Calculated properties

| Compound | Symmetry | Case | measured | Functional | Remark | Result |
|---|---|---|---|---|---|---|
| GeTi₂SnO₆ | Fm-3m | - | - | PBEsol | - | hole conductivity effective mass (directional harmonic mean) 0.381 mₑ |
| Sc₂Ge₂Te₅ | P-3m1 | - | - | PBE | - | hole conductivity effective mass (directional harmonic mean) 0.766 mₑ |
| TiHfPb₂O₆ | P4mm | +1% isotropic strain within the (001) plane | - | PBE | - | hole conductivity effective mass (directional harmonic mean) 0.581 mₑ; strain energy E_s 1.592 meV/atom; ⟨σ_∥⟩ (tension positive) 1.950 GPa |
| Sn₂BiKO₆ | Amm2 | - | - | r2SCAN | - | hole conductivity effective mass (directional harmonic mean) 1.614 mₑ |
| Cu3TaTe4 | P-43m | - | - | LDA | - | hole conductivity effective mass (directional harmonic mean) 0.361 mₑ |
| B₆N₅As | R32 | - | - | GFN1-xTB (tight binding) | - | hole conductivity effective mass (directional harmonic mean) 0.597 mₑ |
| HgCd₂BeTe₄ | Pm | +1.5% isotropic strain within the (010) plane | - | PBE | - | hole conductivity effective mass (directional harmonic mean) 0.128 mₑ; strain energy E_s 3.107 meV/atom; ⟨σ_∥⟩ (tension positive) 1.074 GPa |
| Al₇P₆As | Cm | - | - | PBE | - | hole conductivity effective mass (directional harmonic mean) 0.335 mₑ |
| GaFe3O6 | R3 | on the lattice of InFe3O6 | - | PBE | - | hole conductivity effective mass (directional harmonic mean) 1.765 mₑ; largest local spin magnetic moment μ_spin 3.745 Bohr magnetons |
| Ga₂LiNaSe₄ | C222₁ | - | - | BLYP | - | hole conductivity effective mass (directional harmonic mean) 0.622 mₑ |
| ordered Na₀.₅Li₀.₅S | P6₃/mmc | - | - | PBE | - | hole conductivity effective mass (directional harmonic mean) 0.749 mₑ |
| MgKSb | P4/nmm | - | - | LDA | doubtful | hole conductivity effective mass (directional harmonic mean) 0.500 mₑ |
| AsCl₃ | - | ultrathin sheet | - | PBE | - | hole conductivity effective mass (directional harmonic mean) 3.179 mₑ |
| SnBr₄ | P2₁/c | P = 6 GPa | - | LDA | - | hole conductivity effective mass (directional harmonic mean) 0.670 mₑ |
| 24R-SiC | - | -0.5% isotropic strain within the (0001) plane | unstrained SiC (α, P63mc): hole mass = 1 m_e (weighted average) | GFN1-xTB (tight binding) | - | hole conductivity effective mass (directional harmonic mean) 0.918 mₑ |
| ZrSi₃O₈ | C2 | - | - | r2SCAN+rVV10 | doubtful | hole conductivity effective mass (directional harmonic mean) 2.362 mₑ |
| YMn2O4 | C2/c | +2% biaxial strain in the (001) plane, other dimensions held | - | PBE | not the ground state | hole conductivity effective mass (directional harmonic mean) 1.913 mₑ; largest local spin magnetic moment μ_spin 4.417 Bohr magnetons; strain energy E_s 9.522 meV/atom; ⟨σ_∥⟩ (tension positive) 5.938 GPa |
| lithium formate monohydrate (LiCH₃O₃) | - | - | - | PBE+D3(BJ) | doubtful | hole conductivity effective mass (directional harmonic mean) 5.610 mₑ |
| WSe₃ | P4/ncc | - | - | r2SCAN+rVV10 | - | hole conductivity effective mass (directional harmonic mean) 1.468 mₑ |
| Sc₂YLaO₆ | Cm | -1% isotropic strain within the (001) plane | - | vdW-DF-cx | - | hole conductivity effective mass (directional harmonic mean) 1.868 mₑ |
| Sc₆BN₇ | C2/m | - | - | r2SCAN+rVV10 | - | hole conductivity effective mass (directional harmonic mean) 0.371 mₑ |
| InAlGaAs3 | Cm | - | - | r2SCAN+D3(BJ) | - | hole conductivity effective mass (directional harmonic mean) 0.153 mₑ |
| SnS | - | ultrathin sheet | - | PBEsol | - | hole conductivity effective mass (directional harmonic mean) 0.157 mₑ |
| Mg2PI | R3m | - | - | vdW-DF-cx | doubtful | hole conductivity effective mass (directional harmonic mean) 0.445 mₑ |